B3LYP-D4/C-PCM with 12 explicit outer waters predicts that [MoO$_2$(H$_3$SiO$_4$)$_2$(OH)]- (solvent: water) (trigonal bipyramidal, singlet, ligand bound by 2 O, protonated at O ×6; ligand, in any protonation state: silicate) has a mean Mo–O_ligand bond distance of 1.985 Å, a mean distance from molybdenum to its oxo oxygen atoms of 1.719 Å, an average Mo–OH bond length of 1.940 Å, a number of H-bonds donated to outer-shell waters of 5 and a number of H-bonds accepted from outer-shell waters of 7. B3LYP-D4/C-PCM with 12 explicit outer waters predicts that [MoO(H$_2$O$_2$)(O$_2$)$_2$(H$_2$O)] (solvent: water) (roughly pentagonal bipyramidal, singlet, ligand bound by 4 O and 1 OH, protonated at O and coordinated O; ligand, in any protonation state: peroxide) has a mean Mo–O_ligand bond distance of 1.939 Å, a mean bond length from Mo to the ligand's OH of 2.485 Å, a mean distance from molybdenum to its oxo oxygen atoms of 1.681 Å, an average molybdenum–water bond length of 2.099 Å, a number of H-bonds donated to outer-shell waters of 3 and a number of H-bonds accepted from outer-shell waters of 5. B3LYP-D4/C-PCM with 12 explicit outer waters gives [MoO(O$_2$)$_3$]²⁻ in aqueous solution (roughly pentagonal bipyramidal, singlet, ligand bound by 6 O; ligand, in any protonation state: peroxide) a mean Mo–O_ligand bond distance of 1.997 Å, a mean distance from molybdenum to its oxo oxygen atoms of 1.697 Å, a number of H-bonds donated to outer-shell waters of 0.00 and a number of H-bonds accepted from outer-shell waters of 7. B3LYP-D4/C-PCM with 12 explicit outer waters predicts that aqueous [MoO2(O2)(OH)]⁻ (roughly trigonal bipyramidal, singlet, ligand bound by 2 O; ligand, in any protonation state: peroxide) has a mean Mo–O_ligand bond distance of 1.970 Å, a mean distance from molybdenum to its oxo oxygen atoms of 1.719 Å, an average Mo–OH bond length of 1.917 Å, a number of H-bonds donated to outer-shell waters of 1 and a number of H-bonds accepted from outer-shell waters of 6.